First-principles data

Zr2Zn3Ga3 (Fmmm) was studied in r2SCAN, where its D_calc equals 7.43 g/cm3, its E_hull (compound itself excluded from the hull) equals -12 meV per atom, its E_coh equals 3.55 eV per atom and its DOS at E_F equals 0.25 per eV per atom.